Calculated properties

Task: estimate the r2SCAN ΔSCF on r2SCAN+rVV10 geometries result for a surface Ti atom (bonded to 4 O, and to O of the adsorbate; 1.5 Å below the adsorbate-free surface's top heavy atom) beside reacted MeCHO (turned into C2H5O2 (with OH from the slab, on Ti)) on hydroxylated (001) face of anatase-phase TiO2 bearing 4.7 terminal OH groups per square nanometer (surface coverage 0.78 nm⁻²) (remark: the real surface's full reconstruction is left out; other products may be lower; less sure for a transition metal in a compound).
Answer: Ti 2p3/2 binding energy shift relative to the substrate peak -0.40 eV, ΔBE_initial(Ti 2p3/2) vs. substrate peak -0.66 eV and final-state term of ΔE_B(Ti 2p3/2) relative to the substrate peak 0.26 eV

Q: What does HSE06 ΔSCF on r2SCAN+rVV10 geometries give for a Ti atom (in C4H12N2Ti; bonded to 2 N, and to 2 O of the surface) of the adsorbed product of the step O-H* + O-Ti(NMe2)3* → (O)2Ti(NMe2)2* + HNMe2 (earlier: Ti(NMe2)4 binds at O-H and loses NMe2 as HNMe2) on hydroxylated hexagonal La2O3(0001) (10.0 OH/nm²) (surface coverage 0.83 nm⁻²) (remark: not checked against measurements; one of several forms of this termination; the surface is metastable, as it has a lower form; the product may have lower forms; a little less sure, as it converged slowly; less sure for a transition metal in a compound)?
A: The core-level Ti 2p3/2 binding-energy shift (relative to Ti bonded to 4 N in gaseous Ti(NMe2)4) is -0.93 eV.

Task: estimate the PBEsol ΔSCF on r2SCAN+rVV10 geometries result for a surface Ti atom (bonded to 5 N, and to Cl of the adsorbate; 0.1 Å below the adsorbate-free surface's top heavy atom; one of 2 alike) beside the adsorbed product of the step TiCl3* → TiCl2* + Cl* (earlier: TiCl4 dissociates at its bond to Cl) on clean TiN(100) (surface coverage 0.86 nm⁻²) (remark: its lab check passed, but had no case like this; the product may have lower forms).
Answer: Ti 2p3/2 binding energy shift relative to the substrate peak 0.09 eV

Q: What does HSE06 ΔSCF on r2SCAN+rVV10 geometries give for a Ti atom (bonded to 4 N, and to Ge of the surface) of intact adsorbed Ti(NMe2)4 on unpassivated germanium (100) in the p(2×2) tilted-dimer structure (surface coverage 0.78 nm⁻²) (remark: not checked against measurements; less sure, as electrons probably drifted into a level that the hole pulls down; less sure for a transition metal in a compound)?
A: The core-level Ti 2p3/2 binding-energy shift (relative to Ti bonded to 4 N in gaseous Ti(NMe2)4) is -0.12 eV.

Q: What does r2SCAN ΔSCF on r2SCAN+rVV10 geometries give for a Ti atom (in C6H18N3Ti; bonded to 3 N, and to 3 N of the surface) of reacted Ti(NMe2)4 (split into C6H18N3Ti (on N and Si) and C2H6N (on Si)) on clean (0001) surface of β-Si3N4 (surface coverage 0.67 nm⁻²) (remark: not checked against measurements; the surface is metastable, as it has a lower form; other products may be lower; less sure, as electrons probably drifted into a level that the hole pulls down; less sure for a transition metal in a compound)?
A: The core-level Ti 2p3/2 binding-energy shift (relative to Ti bonded to 4 N in gaseous Ti(NMe2)4) is 1.74 eV and the final-state (screening) part of the Ti 2p3/2 shift (relative to Ti bonded to 4 N in gaseous Ti(NMe2)4) is -1.76 eV.

Q: What does r2SCAN ΔSCF on r2SCAN+rVV10 geometries give for a surface Ti atom (bonded to H and 7 Si, and to Si of the adsorbate; level with the adsorbate-free surface's top heavy atom) beside intact adsorbed SiH2(NHtBu)2 on clean C54-TiSi2(001) (surface coverage 0.64 nm⁻²) (remark: its lab check passed, but had no case like this; the thin slab distorts; the surface is metastable, as it has a lower form; at best metastable, as a reacted form is lower)?
A: The Ti 2p3/2 binding energy shift relative to the substrate peak is 0.49 eV, the ΔBE_initial(Ti 2p3/2) vs. substrate peak is 0.84 eV and the final-state term of ΔE_B(Ti 2p3/2) relative to the substrate peak is -0.35 eV.